Calculated properties

formula; symmetry; method; me* [m_0]
Tl2Ba2CaCu2O8 (Tl-2212); I4/mmm; hybrid DFT (HSE06); 1.40
AgBSe2; P-1; r2SCAN+rVV10; 0.50
Ac4Al3VO12; Im-3m; r2SCAN+U; 20.00
Cs2ZnSiSe4; Fddd; r2SCAN+rVV10; 0.85
C9H8O; P21/c; r2SCAN+rVV10; 6.70
Zn2FeWO6; P1; r2SCAN+U; 1.80
Zn2SiSe4; I-42m; DFT (r2SCAN); 0.23
TbZn3As3; P63/mmc; DFT (r2SCAN); 0.48
TlAc2US6; R3; r2SCAN+rVV10; 9.20
C7H7BrOS; P212121; r2SCAN+rVV10; 4.10
C14H9CuN6S; Ama2; r2SCAN+rVV10; 3.50
C15H15BrN4; P21/m; r2SCAN+rVV10; 6.40